DFT results

| formula | case | functional | remark | result |
|---|---|---|---|---|
| amorphous Si₄₀O₇₀ cell representing SiOₓ at x = 1.75 | reaction Si-O + NH3 → Si-NH2 + H-O of one molecule with one Si-O bond, representative scissile bond of 1.61 Å, attacked Si center 4-fold coordinated by O, departing O 2-fold by Si with a bond angle of 142° | transition-state theory on r2SCAN+rVV10 | not checked against measurements; the glass is a bond-switching model; other bonds change too; may be several orders of magnitude too high; includes the molecule's move from another atom, where it may react more easily; rough, as the saddle's unstable mode wasn't resolved; no tunnelling or back reaction | log10 of the first-order rate constant in s⁻¹ at 25 °C for a molecule adjacent to the bond -22.3 |
| borophosphosilicate glass with three B and two P to 14 Si (modelled as Si28B6P4O75) | reaction B-O + H2 → B-H + H-O of one molecule with one B-O bond, at one 1.36 Å bond picked for a low product, with the attacked B bonded to 3 O, and the leaving O to 1 B and 1 Si at an angle of 149° to the bond | transition-state theory on r2SCAN+rVV10 | not checked against measurements; the glass is a bond-switching model; may be several orders of magnitude too high; no tunnelling or back reaction | log10 of the first-order rate constant in s⁻¹ at 25 °C for a molecule adjacent to the bond -26.1; decadic logarithm of the rate in s⁻¹, normalised per bond, with the dissolved molecules in equilibrium with 1 bar of gas at 25 °C -29.5 |
| vitreous Si₂N₂O | reaction Si-N + HF → Si-F + H-N of one molecule with one Si-N bond, one bond picked for low TS energy, r = 1.73 Å, attacked Si coordination: 3 O + 1 N, leaving N coordination: 3 Si (116°, 123° to the bond) | transition-state theory on r2SCAN+rVV10 | not checked against measurements; a learned potential made the glass; other bonds change too; may be several orders of magnitude too high; the highest of 2 saddles; the attacked bond doesn't fully break; no tunnelling or back reaction | log10 of the first-order rate constant in s⁻¹ at 25 °C for a molecule adjacent to the bond 8.1; decadic logarithm of the rate in s⁻¹, normalised per bond, with the dissolved molecules in equilibrium with 1 bar of gas at 25 °C 5.9 |
| Si₄₀O₄₀N₁₈C₁₀H₁₄ model of amorphous SiOCN with 11 at.% hydrogen | reaction Si-C + H2 → Si-H + H-C of one molecule with one Si-C bond, at one 1.93 Å bond picked as typical, with the attacked Si bonded to 1 O, 1 N and 2 C, and the leaving C to 4 Si at angles of 102°, 107° and 113° to the bond | transition-state theory on r2SCAN+rVV10 | not checked against measurements; the glass is a bond-switching model; other bonds change too; may be several orders of magnitude too high; no tunnelling or back reaction | log10 of the first-order rate constant in s⁻¹ at 25 °C for a molecule adjacent to the bond -2.5; decadic logarithm of the rate in s⁻¹, normalised per bond, with the dissolved molecules in equilibrium with 1 bar of gas at 25 °C -42.0 |